The initial uptake of bis(ethylcyclopentadienyl)ruthenium after the inhibitor bis(dimethylamino)dimethylsilane (100 Pa; a full layer wherever it stays) on uncovered Cu(111) compared with a SiOCH surrogate, methylated amorphous SiO2 carrying 2.8 Si-bound CH3 and 1.4 OH per nm² (precursor partial pressure 10 Pa) was studied in transition-state theory on r2SCAN+rVV10 (no better than guessing on published processes) (remark: this method missed its lab check on sticking probabilities; first steps on ideal surfaces, not a film's selectivity; one patch of a glass that a learned potential made; the limits are for a further step that takes 1 s or no time; the slab may have a lower form; this approach missed its lab check on selectivity; uptake on Cu(111) may be too high; uptake on SiOCH may be too high), where its lower limit of log10 of the uptake rate on Cu(111) over that on SiOCH (150 °C) equals 25.7 and its upper limit of log10 of the uptake rate on Cu(111) over that on SiOCH (150 °C) equals 28.1.